Simulation summary

Compound, Space group, System, Functional, Remark, Result
amorphous InGaZnO4 with 6.9 OH per nm², -, "band of the bend of OH bonded to Al, Ga and In (the higher in wavenumber of 2 such; one mode per cell) at the reacting site after the step O-H* + O-AlMe2* → (O)2AlMe* + CH4 (earlier: AlMe3 monomer binds at O-H and loses Me as CH4), 1.2 nm² cell", rev-vdW-DF2, "such values missed their lab check in r2SCAN+rVV10; one small patch, and a learned potential made the glass; the product may have lower forms", vibrational frequency in the harmonic approximation 1139 cm^-1
bare (111)-oriented Ir, -, "band of the C-H stretch of CH3 bonded to N (the higher in wavenumber of 2 such; 4 modes per cell) at the reacting site after the step Hf(NMe2)4 → Hf(NMe2)3* + NMe2*, computational cell 1.0 nm² in area", r2SCAN+rVV10, such values missed their lab check in r2SCAN+rVV10; the product may have lower forms, intensity-weighted average harmonic wavenumber 2990 cm^-1; ν_anh (Morse estimate) 2856 cm^-1; harmonic vibrational frequency upon H-to-D isotopic substitution 2201 cm^-1
diamond-cubic Ge, Fd-3m, "P on Ge's site next to a vacancy of Ge, at the measured lattice, charge -3, C3v symmetry, local vibrational mode: the only one, 2-fold degenerate", DFT-r2SCAN, -, vibrational frequency in the harmonic approximation 330 cm^-1; vibrational wavenumber in the harmonic approximation using a cell with 64 sites and a single k point 341 cm^-1
AlN(10-10) with all Al on-top sites singly occupied by NH2 and all N on-top sites by H, -, "band of the symmetric N-H stretch of weakly hydrogen-bonded NH2 bonded to Al (2 modes per cell) at the reacting site after the step N-H* + N-Hf(NH2)3* → (N)2Hf(NH2)2* + NH3 (earlier: HfCl4 binds at N-H and loses Cl as HCl, then NH3 replaces the grafted group's Cl with NH2, releasing HCl (three times)), computational cell 0.9 nm² in area", r2SCAN+rVV10, the product may have lower forms, intensity-weighted average harmonic wavenumber 3488 cm^-1; harmonic vibrational frequency upon H-to-D isotopic substitution 2521 cm^-1
amorphous SiO2 with 4.1 OH per nm², -, "band of the C-C stretch of CH3 bonded to C (mixed with the C-C stretch of CH2 bonded to C and Si; one mode per cell) at the reacting site after the step O-H* + Si(nPr)(OMe)3 → O-Si(nPr)(OMe)2* + MeOH, 1.5 nm² cell", DFT-PBEsol, "such values missed their lab check in r2SCAN+rVV10; one small patch, and a learned potential made the glass; another conformer than in r2SCAN+rVV10; the product may have lower forms", vibrational frequency in the harmonic approximation 1032 cm^-1
HfZrO4, Pc, "C on O's site next to W on Hf's site, polar orthorhombic phase, Hf and Zr in alternate (001) planes, charge 0, at a 3-fold site of O, C1 symmetry, local vibrational mode: the only one, mainly a stretch of W-C", DFT-r2SCAN, "its lab check passed, but had no case like this", vibrational frequency in the harmonic approximation 1078 cm^-1; ω_harm (¹²C → ¹³C at the defect's C) 1039 cm^-1
Si(110) surface with all other sites capped by H, -, "band of the antisymmetric Si-Cl stretch of Cl bonded to Si (2 modes per cell) at the reacting site after the step SiCl4(g) → SiCl3* + Cl* (at two bonded surface atoms (bare Si and bare Si)), computational cell 1.3 nm² in area", rev-vdW-DF2, the product may have lower forms, intensity-weighted average harmonic wavenumber 540 cm^-1
"GaAs(110), with one OH on each top Ga and one H on each top As", -, "band of the torsion of OH bonded to Ga (the highest in wavenumber of 3 such; one mode per cell) at the reacting site after the step O-H* + MoO2Cl2 → O-MoO2Cl* + HCl, 1.4 nm² cell", DFT-PBEsol, the product may have lower forms, vibrational frequency in the harmonic approximation 541 cm^-1
"mixed adlayer of H2S, SH and H on sphalerite-structure ZnS(110), formed by adsorbing one molecule per top-layer Zn and dissociating a third of the molecules", -, "band of the S-H stretch of weakly hydrogen-bonded SH2 bonded to Zn (the 4th highest in wavenumber of 4 such; one mode per cell), computational cell 1.2 nm² in area", r2SCAN+rVV10, -, vibrational frequency in the harmonic approximation 2298 cm^-1; harmonic vibrational frequency upon H-to-D isotopic substitution 1653 cm^-1
clean Si0.5Ge0.5(001)(2×1), -, "band of the Si-H stretch of SiH3 bonded to Si (the lower in wavenumber of 2 such; one mode per cell) at the reacting site after the step Si2H6(g) → Si2H5* + H* (at the two atoms of one dimer (bare Si and bare Si)), computational cell 2.5 nm² in area", rev-vdW-DF2, the product may have lower forms, vibrational frequency in the harmonic approximation 2086 cm^-1
GaN, -, "N_i-Si_Ga complex, charge +1, Cs symmetry, local vibrational mode: the 3rd highest of 11, mainly a stretch of N-Si", HSE06 at r2SCAN's lattice, -, vibrational frequency in the harmonic approximation 838 cm^-1
2H-WSe2, -, "P_Se-Mo_W complex, 2H polytype, at the measured lattice, charge -1, Cs symmetry, local vibrational mode: the highest of 4", DFT-r2SCAN, -, vibrational frequency in the harmonic approximation 388 cm^-1
bare (110)-oriented Mo, -, "band of the Si-H stretch of SiH bonded to four Mo (one mode per cell) at the reacting site after the step SiH2Cl* → SiH2* + Cl* (earlier: SiH2Cl2 dissociates at its bond to Cl), computational cell 1.1 nm² in area", DFT-PBEsol, such values missed their lab check in r2SCAN+rVV10; the product may have lower forms, vibrational frequency in the harmonic approximation 2113 cm^-1
α-Al2O3, R-3c, "C on Al's site next to F on O's site, charge +3, C1 symmetry, local vibrational mode: the highest of 3", RPBE at r2SCAN's lattice, "its lab check passed, but had no case like this", vibrational frequency in the harmonic approximation 1378 cm^-1
β-Si3N4(0001) with 6.0 NH2 and 6.0 NH per nm², -, "band of the Si-N stretch of NH2 bonded to Si (2 modes per cell) at the reacting site before the step N-HfCl(NH2)2* + NH3 → N-Hf(NH2)3* + HCl (earlier: HfCl4 binds at N-H and loses Cl as HCl, then NH3 replaces the grafted group's Cl with NH2, releasing HCl (twice)), 1.5 nm² cell", r2SCAN+rVV10, "such values missed their lab check in r2SCAN+rVV10; less sure, as it couples to atoms that were held", intensity-weighted average harmonic wavenumber 846 cm^-1; harmonic vibrational frequency upon H-to-D isotopic substitution 809 cm^-1
bare (0001)-oriented Ru, -, "band of the skeletal bend at CH bonded to two C and Ru (mixed with the skeletal bend at Ru bonded to five C and three Ru; bend of CH bonded to two C and Ru; the highest in wavenumber of 3 such; 2 modes per cell) at the reacting site after the step RuCp2 → Ru(C5H5)* + C5H5*, computational cell 1.0 nm² in area", DFT-PBEsol, such values missed their lab check in r2SCAN+rVV10; the product may have lower forms, intensity-weighted average harmonic wavenumber 799 cm^-1
hydroxylated (-111) face of monoclinic-phase HfO2 with singly coordinated OH at 2.3 nm⁻² and bridging OH at 2.3 nm⁻², -, "band of the antisymmetric C-H stretch of CH2 bonded to two C (one mode per cell) at the reacting site after the step O-H* + Ru(EtCp)(dmpd) → O-Ru(EtCp)* + Hdmpd (dmpd = 2,4-dimethylpentadienyl), computational cell 1.3 nm² in area", DFT-PBEsol, such values missed their lab check in r2SCAN+rVV10; the product may have lower forms, vibrational frequency in the harmonic approximation 2976 cm^-1
clean Si0.75Ge0.25(001)(2×1), -, "band of the Si-H stretch of SiH bonded to three Si (one mode per cell) at the reacting site after the step PH3(g) → PH2* + H* (at the two atoms of one dimer (bare Si and bare Si)), computational cell 2.4 nm² in area", DFT-PBEsol, the product may have lower forms, vibrational frequency in the harmonic approximation 2098 cm^-1
bare (111)-oriented Rh, -, "band of the antisymmetric Ti-Cl stretch of Cl bonded to Rh and Ti (one mode per cell) at the reacting site after the step TiCl3* → TiCl2* + Cl* (earlier: TiCl4 dissociates at its bond to Cl), computational cell 1.0 nm² in area", DFT-PBEsol, such values missed their lab check in r2SCAN+rVV10; the product may have lower forms, vibrational frequency in the harmonic approximation 385 cm^-1
monoclinic ZrO2, #14, "Si_Zr-Hf_Zr complex, charge 0, C1 symmetry, local vibrational mode: the 3rd highest of 3", PBEsol at r2SCAN's lattice, "its lab check passed, but had no case like this; the structure may be metastable in r2SCAN; may lie within the host's longitudinal optical band", vibrational frequency in the harmonic approximation 804 cm^-1
cubic Y2O3, Ia-3, "interstitial O next to interstitial O, charge 0, C1 symmetry, local vibrational mode: the highest of 2, mainly a stretch of O-O", HSE06 at r2SCAN's lattice, "its lab check passed, but had no case like this", vibrational frequency in the harmonic approximation 1026 cm^-1
hexagonal La2O3, #164, "Sr_La-Al_La complex, charge -1, C1 but nearly Cs symmetry, local vibrational mode: the highest of 4, mainly a stretch of O-Al", DFT-r2SCAN, "its lab check passed, but had no case like this", vibrational frequency in the harmonic approximation 677 cm^-1; harmonic wavenumber after ¹⁶O → ¹⁸O isotopic substitution of one oxygen atom 1.79 Å from the defect's aluminum 669 cm^-1
InP, -, "H_i-N_P complex, charge +1, C3v symmetry, local vibrational mode: the 2nd highest of 4, a bend or wag of H across its bond to N, 2-fold degenerate", RPBE at r2SCAN's lattice, -, vibrational wavenumber in the harmonic approximation using a cell with 64 sites and a single k point 792 cm^-1
bare (110)-oriented W, -, "band of the W-O stretch of O bonded to C and W (mixed with the symmetric W-C stretch of C bonded to Mo, O and three W; 2 modes per cell) at the reacting site after the step Mo(CO)6 → Mo(CO)5* + CO*, computational cell 1.1 nm² in area", DFT-PBEsol, such values missed their lab check in r2SCAN+rVV10; the product may have lower forms, intensity-weighted average harmonic wavenumber 371 cm^-1
α-quartz GeO2, #152, "N_O-Al_Ge complex, charge +1, C1 symmetry, local vibrational mode: the 3rd highest of 5 found about its light atoms, in a phonon gap", PBEsol at r2SCAN's lattice, "its lab check passed, but had no case like this", vibrational frequency in the harmonic approximation 405 cm^-1
ZnTe, -, "V_Zn-Cl_Te complex, charge -1, C3v symmetry, local vibrational mode: the only one, mostly of atoms other than the defect's Cl, in a phonon gap", RPBE at r2SCAN's lattice, "its lab check passed, but had no case like this", vibrational wavenumber in the harmonic approximation using a cell with 64 sites and a single k point 150 cm^-1